Computed values

formula	space group	functional	remark	result
Cs₂RbK₂CuSb₂	No. 166	r2SCAN+rVV10	-	heat of formation -0.51 eV atom⁻¹
BaCa	No. 129	r2SCAN meta-GGA	metallic, and in good metals electrons carry most of the heat	Pugh's ductility index (B/G) 1.79; speed of longitudinal sound waves 2.68 km s⁻¹; v_t 1.51 km s⁻¹; average acoustic velocity 1.68 km s⁻¹; Θ_D 132 K; minimal lattice thermal conductivity (k_min) 0.22 W/m-K
C₁₆H₁₅BrCl₃NO₂	No. 2	r2SCAN+rVV10	-	hull distance 257 meV atom⁻¹; cohesive energy 4.75 eV atom⁻¹; crystal density 1.75 g/cm3
Zr₆Au₁₆Al₇	No. 225	r2SCAN meta-GGA	-	heat of formation -0.59 eV atom⁻¹
Y₆PtAu₅	No. 71	r2SCAN meta-GGA	-	occupation n_4d per Y atom 2.1; occupied Y 4d band centre relative to E_F -2.67 eV; occupation n_5d per Pt atom 9.0; occupied Pt 5d band centre relative to E_F -3.37 eV; occupation n_5d per Au atom 9.6; occupied Au 5d band centre relative to E_F -5.06 eV
BaSrS2	R3m	r2SCAN+rVV10	-	calculated direct gap E_g^dir 3.08 eV
ScAl2Ge	P4/mmm	r2SCAN meta-GGA	-	average net Bader charge per Sc atom 1.36 e; average net Bader charge per Al atom -0.01 e; average net Bader charge per Ge atom -1.34 e
IrSe₂F	No. 156	r2SCAN+rVV10	-	CBM effective mass 0.84 mₑ
GdAuZn₂	No. 63	r2SCAN meta-GGA	-	absolute local spin moment on Gd including SOC 7.12 μ_B; total m_s (with SOC) 7.52 μB per formula unit
La₃ZnGa	No. 69	r2SCAN meta-GGA	-	crystal density 6.44 g/cm3
MgAg₆In₅	No. 12	r2SCAN meta-GGA	-	occupation n_4d per Ag atom 9.8; occupied Ag 4d band centre relative to E_F -5.13 eV; occupation n_5s per In atom 1.3; occupied In 5s band centre relative to E_F -5.54 eV; occupation n_5p per In atom 2.4; occupied In 5p band centre relative to E_F -3.54 eV
gadolinium pyrogermanate	No. 2	r2SCAN meta-GGA	-	heat of formation -2.77 eV atom⁻¹
ScRu₂Sn	No. 225	r2SCAN meta-GGA	-	interband imaginary permittivity ε″ at 3 eV 14; interband imaginary permittivity ε″ at 5 eV 11
LaIn₅Al	No. 123	r2SCAN meta-GGA	-	free-carrier plasma frequency 6.14 eV; rms electron group velocity at E_F 9.38 ×10⁵ m/s; product of electrical resistivity ρ and carrier mean free path λ 13.0 ×10⁻¹⁶ Ω m²; smallest intraband plasma frequency 6.03 eV; largest principal plasma frequency 6.19 eV; ρλ product along the best axis 12.6 ×10⁻¹⁶ Ω m²
SrRhAuGa2	P4/nmm	r2SCAN meta-GGA	-	cell volume per atom 20.2 Å^3/atom
La₂AuZn	No. 51	r2SCAN meta-GGA	-	Fermi-level DOS projected onto La 5d orbitals (per eV per La atom) 1.11; Fermi-level DOS projected onto La 4f orbitals (per eV per La atom) 0.12; Fermi-level DOS projected onto Au 5d orbitals (per eV per Au atom) 0.090; Fermi-level DOS projected onto Zn 3d orbitals (per eV per Zn atom) 0.016